At the r2SCAN+rVV10 level, Ga$_2$GeTe(110) surface (I$\bar{4}$2d) shows a surface energy of 0.72 J/m².
At the DFT (PBEsol) level, V$_7$TaO(312) surface (I$\bar{4}$m2) shows a surface energy of 2.90 J/m².
According to r2SCAN+rVV10, Ag$_2$GeTe$_3$(11$\bar{1}$) surface (Cc) has a surface energy of 0.40 J/m².
According to DFT (PBEsol), FeCrV$_2$(100) surface (Fm$\bar{3}$m) (ISPIN = 1) has a surface energy of 3.83 J/m².
At the DFT (r2SCAN) level, BeB$_{38}$As$_{38}$Te(10$\bar{1}$1) surface (P3) (remark: may be polar) shows a surface energy of 1.70 J/m².
According to r2SCAN+U, CuLa$_3$O$_6$(001) surface (P2/m) has a surface energy of 1.00 J/m².
At the DFT (r2SCAN) level, FeNaCs$_2$F$_6$(311) surface (Fm$\bar{3}$m) shows a surface energy of 0.42 J/m².
According to DFT (PBEsol), VTiC$_2$(102) surface (Pmmn) has a surface energy of 1.62 J/m².
At the DFT (r2SCAN) level, TiZr$_3$N$_4$(10$\bar{1}$2) surface (P$\bar{3}$m1) shows a surface energy of 2.02 J/m².
According to DFT (r2SCAN), NiSmP(10$\bar{1}$3) surface (P6$_3$/mmc) (ISPIN = 1) has a surface energy of 1.53 J/m².
At the r2SCAN+rVV10 level, the (11-24) surface of KNaZn2As2 (P-3m1) shows a surface energy of 0.65 J/m².
At the DFT (r2SCAN) level, PaB$_{12}$(11$\bar{2}$1) surface (P6$_3$/mmc) shows a surface energy of 2.60 J/m².
According to r2SCAN+rVV10, the (010) surface of Au2Sb2TeSe (P-1) has a surface energy of 0.35 J/m².
According to DFT (r2SCAN), Ti$_3$ZrO$_8$(111) surface (P2) has a surface energy of 1.20 J/m².
At the DFT (r2SCAN) level, the (10-10) surface of 2H-BaNiO3 (P63/mmc) (no spin) shows a surface energy of 0.69 J/m².
At the DFT (r2SCAN) level, Bi$_2$CdYBaLi$_5$Sb$_2$(0001) surface (P3m1) shows a surface energy of 0.39 J/m².
At the DFT (r2SCAN) level, the (100) surface of Cs2HgCdF6 (Fm-3m) shows a surface energy of 0.40 J/m².
At the DFT (r2SCAN) level, Sr$_2$Na$_2$N(0001) surface (P$\bar{3}$m1) shows a surface energy of 0.21 J/m².
At the DFT (r2SCAN) level, Ir$_4$CaBa(111) surface (F$\bar{4}$3m) shows a surface energy of 1.13 J/m².
At the DFT (r2SCAN) level, Bi$_2$O$_5$Te(010) surface (Cm) shows a surface energy of 0.41 J/m².
At the DFT (r2SCAN) level, TaAlNa$_2$O$_5$(110) surface (Cc) shows a surface energy of 1.26 J/m².
According to DFT (r2SCAN), FeSi-type GaPt(110) surface has a surface energy of 1.31 J/m².
At the r2SCAN+rVV10 level, VLiCl$_6$(0001) surface (R$\bar{3}$) (remark: perhaps lowered by a distortion) shows a surface energy of 0.39 J/m².
At the DFT (r2SCAN) level, the (210) surface of Sr4Ta3VO12 (Im-3m) shows a surface energy of 1.40 J/m².
According to r2SCAN+U, the (110) surface of Y2Ni2O7 (Fd-3m) (no spin) has a surface energy of 1.98 J/m².
At the r2SCAN+rVV10 level, InScNd$_2$O$_6$(10$\bar{1}$0) surface (P31m) shows a surface energy of 1.28 J/m².
According to r2SCAN+D4, the (10-13) surface of Pt6SbAsTe2 (P-6m2) has a surface energy of 0.92 J/m².
At the DFT (r2SCAN) level, MoZnN$_2$(0001) surface (P6$_3$mc) (another termination) (remark: may be polar) shows a surface energy of 2.18 J/m².
At the r2SCAN+rVV10 level, the (121) surface of TlNbI3BrCl2 (P1) shows a surface energy of 0.14 J/m².
At the DFT (r2SCAN) level, the (100) surface of HfTiO4 (I41md) shows a surface energy of 0.78 J/m².
According to DFT (r2SCAN), TaTi$_2$MgLiC$_2$O$_3$(113) surface (P2$_1$/m) has a surface energy of 1.30 J/m².
According to DFT (r2SCAN), a (12$\bar{3}$2) slab of RbTaO$_3$ (rubidium tantalate) (R3m) has a surface energy of 0.80 J/m².